Calculated properties

Task: estimate the PET-OMat-S (machine-learned potential) result for In2Ga3As3Bi2 [R3m].
Answer: Voigt–Reuss–Hill shear modulus 11.03 GPa, modulus of elasticity (Hill average) 30.23 GPa, elastic stiffness c11 48.49 GPa, elastic stiffness c12 24.98 GPa, elastic stiffness c13 37.34 GPa and elastic stiffness c33 73.53 GPa

Task: estimate the MACE-MPA-0 (machine-learned potential) result for AlLuLa2O6 [R3].
Answer: Voigt–Reuss–Hill shear modulus 50.80 GPa, modulus of elasticity (Hill average) 135.1 GPa, elastic stiffness c11 232.9 GPa, elastic stiffness c12 123.2 GPa, elastic stiffness c13 83.94 GPa and elastic stiffness c33 169.8 GPa

Q: What does DFT-LDA give for magnesium metastannate [Pm-3m]?
A: The Voigt–Reuss–Hill shear modulus is 75.07 GPa, the modulus of elasticity (Hill average) is 197.6 GPa, the elastic stiffness c11 is 340.1 GPa, the elastic stiffness c12 is 98.16 GPa and the elastic stiffness c44 is 54.00 GPa.

Q: What does PET-OMAD-S (machine-learned potential) give for MoTa2ZrSi8 [C222]?
A: The Voigt–Reuss–Hill shear modulus is 112.7 GPa and the modulus of elasticity (Hill average) is 275.6 GPa.

Q: What does MACE-MPA-0 (machine-learned potential) give for AgSrAs [P6_3/mmc]?
A: The Voigt–Reuss–Hill shear modulus is 29.93 GPa, the modulus of elasticity (Hill average) is 74.44 GPa, the elastic stiffness c11 is 112.7 GPa, the elastic stiffness c12 is 41.10 GPa, the elastic stiffness c13 is 25.47 GPa and the elastic stiffness c33 is 56.93 GPa.

Q: What does PET-OMAD-S (machine-learned potential) give for TiSnN2 [R-3m]?
A: The Voigt–Reuss–Hill shear modulus is 75.53 GPa, the modulus of elasticity (Hill average) is 196.2 GPa, the elastic stiffness c11 is 316.1 GPa, the elastic stiffness c12 is 86.58 GPa, the elastic stiffness c13 is 86.64 GPa and the elastic stiffness c33 is 307.6 GPa.

Task: estimate the Stillinger-Weber (force field) result for ZnCd7S4Te4 [R3m].
Answer: Voigt–Reuss–Hill shear modulus 25.19 GPa, modulus of elasticity (Hill average) 65.20 GPa, elastic stiffness c11 84.53 GPa, elastic stiffness c12 34.54 GPa, elastic stiffness c13 34.74 GPa and elastic stiffness c33 98.90 GPa

Q: What does DFT (PBE) give for Cd2BaSb2 [P-3m1] (constrained to the BaCd2As2 lattice)?
A: The Voigt–Reuss–Hill shear modulus is 13.36 GPa, the modulus of elasticity (Hill average) is 37.76 GPa, the elastic stiffness c11 is 111.2 GPa, the elastic stiffness c12 is 61.99 GPa and the elastic stiffness c13 is 53.15 GPa.